DFT results

PET-OMat-S (machine-learned potential) gives SrScAgSSe₂ (space group Cmcm) a formation energy of -1.4 eV per atom.
PBEsol predicts that ZnMoF₆ (space group R3̄) has a formation energy of -2.3 eV per atom.